DFT results

Compound; Symmetry; Theory; Result
Co8FeIr2; C2/m; DFT (r2SCAN); "Fe-site μ_spin magnitude (incl. SOC) 3.02 Bohr magnetons; Co-site μ_spin magnitude (incl. SOC) 1.99 Bohr magnetons; Ir-site μ_spin magnitude (incl. SOC) 0.68 Bohr magnetons; total spin mag. moment incl. SO coupling 19.32 μB per formula unit"
C24H30N6O6S4; P-1; r²SCAN+rVV10 shifted to the HSE06 gap; "refractive index n (λ → ∞) 1.77; ε_inf 3.13; refractive index at 589 nm 1.83; Δn(λ → ∞) 0.243; birefringence at a wavelength of 589 nm 0.309; Abbe number (νd) 16"
PaRb2S6Sc2; C2/m; r²SCAN+rVV10 shifted to the HSE06 gap; "refractive index n (λ → ∞) 2.22; ε_inf 4.93; refractive index at 589 nm 2.08; Δn(λ → ∞) 0.250; birefringence at a wavelength of 589 nm 0.033; direct absorption edge (α = 1 μm⁻¹) 1.66 eV"
MnNi5Se; P4/mmm; DFT (r2SCAN); DOS(EF) 0.45 per eV per atom
C11H7Cl2NS; P21; hybrid DFT (HSE06); theoretical VBM–CBM gap 4.29 eV
C4H8BNaO4; C2/c; r²SCAN+rVV10; "Vzz(Na) 1.29 ×10²¹ V/m²; Na-site field-gradient asymmetry parameter 0.80; size of the Na NMR quadrupolar coupling CQ 3.25 MHz; frequency of the uppermost Na NQR line 1.79 MHz; Vzz(B) -0.64 ×10²¹ V/m²; B-site field-gradient asymmetry parameter 0.07"
nickel monosilicide (NiSi); Pmmn; DFT (r2SCAN); "absorption cross section per particle volume (C_abs/V) for a small sphere immersed in water, 400 to 700 nm 13 μm²/μm³; absorption cross section per particle volume (C_abs/V) for a small sphere immersed in water, 700 to 1350 nm 5.6 μm²/μm³"
Al2HfPd; P4/mmm; DFT (r2SCAN); V/N 16.3 A^3/atom
Hf2InPd2Sb; I-42d; DFT (r2SCAN); "electron effective mass for density of states calculations 1.1 mₑ; effective DOS Nc (T = 300 K) 2.8e+19 cm^-3; energy of the next conduction band above the lowest one 0.00 eV; mh 0.70 mₑ; hole density-of-states effective mass 2.1 mₑ; Nv at 300 K 7.9e+19 cm^-3"
Cd2MnTe3; P3m1; r²SCAN+rVV10; "5p orbital population per Te atom (occupied states) 5.1; band center ε_5p − E_VBM of occupied Te states -2.09 eV"
Ga5Ir6Zn; Immm; DFT (r2SCAN); "Drude plasma energy ħΩ_p 5.03 eV; RMS Fermi velocity 9.82 ×10⁵ m/s; product of electrical resistivity ρ and carrier mean free path λ 21.4 ×10⁻¹⁶ Ω m²; minimum plasma frequency 4.97 eV; maximum plasma frequency 5.10 eV; product of bulk resistivity and mean free path (ρ0λ) along the optimal axis 21.1 ×10⁻¹⁶ Ω m²"
Ca6InZn; I4/mmm; DFT (r2SCAN); "Drude plasma energy ħΩ_p 3.33 eV; RMS Fermi velocity 4.71 ×10⁵ m/s; product of electrical resistivity ρ and carrier mean free path λ 22.8 ×10⁻¹⁶ Ω m²; minimum plasma frequency 2.84 eV; maximum plasma frequency 4.14 eV; product of bulk resistivity and mean free path (ρ0λ) along the optimal axis 15.7 ×10⁻¹⁶ Ω m²"
ordered PbSe0.25S0.75; Cmmm; r²SCAN+rVV10; "effective mass of holes in the c direction 0.15 mₑ; a-axis hole effective mass 0.15 mₑ; hole effective mass along b 0.18 mₑ"
Eu2YbAsCl3; P4/mmm; r²SCAN+rVV10; "magnetisation μ0M 0.83 T; spin polarisation at the Fermi level 95 %"
Cl6CrCsY; C2; r²SCAN+U+rVV10; Cr local moment 3.45 Bohr magnetons
Ca2PdRh3Sn4; P-4m2; DFT (r2SCAN); DOS(EF) 0.67 per eV per atom
Ru3Al2B2; Cmmm; DFT (r2SCAN); formation energy from the elements -0.51 eV per atom
Ba5LaTe6; C2/m; r²SCAN+rVV10; "mean Bader charge on barium atoms 1.36 e; mean Bader charge on lanthanum atoms 1.72 e; mean Bader charge on tellurium atoms -1.42 e"
silver tetrachlorogallate (AgGaCl4); P-42c; r²SCAN+rVV10; formation energy from the elements -1.15 eV per atom
C12H16N6O10; P-1; r²SCAN+rVV10; "2p orbital population per N atom (occupied states) 3.4; band center ε_2p − E_VBM of occupied N states -5.20 eV"
LiSiS2; P2/m; DFT (r2SCAN); splitting of the top two valence bands 0.04 eV
Al2FeIr2MgTi2; P-4m2; DFT (r2SCAN); "PDOS(EF) of titanium 3d orbitals per eV per atom of Ti 0.50; PDOS(EF) of iron 3d orbitals per eV per atom of Fe 1.38; PDOS(EF) of iridium 5d orbitals per eV per atom of Ir 0.29; PDOS(EF) of aluminum 3p orbitals per eV per atom of Al 0.23"
CuGa4NiSc2; Amm2; DFT (r2SCAN); V/N 15.5 A^3/atom
NbRh3Ti2; P4/mmm; DFT (r2SCAN); theoretical VBM–CBM gap 0.00 eV